Within DFT (r2SCAN), CsZn2GeP3 (space group No. 40) is found to have a computed band gap E_g of 0.09 eV.
Within DD-r2SCANH with spin-orbit coupling, Cu2CdGeSe2S2 (space group C2) is found to have a computed band gap E_g of 1.06 eV.
Within hybrid DFT (HSE06), HfGeBr3Cl3 (space group No. 146) is found to have a computed band gap E_g of 3.83 eV.
Within hybrid DFT (HSE06), CsAuP (space group No. 64) is found to have a computed band gap E_g of 1.42 eV.